Simulation summary

| Formula | System | Method | Ir–NH3 bond length [angstrom] |
|---|---|---|---|
| aqueous [Ir(NH3)6]³⁺ | octahedral, singlet | B3LYP-D4/C-PCM with no outer waters | 2.106 |